DFT results

Calculations on the (100) surface of VMnGa5 (Cmmm) with DFT (r2SCAN) yield an E_surf of 1.17 J/m^2.

With DFT (r2SCAN), we obtain for SrPtSi (P2_13) a mean atomic volume of 23.0 Å³/atom.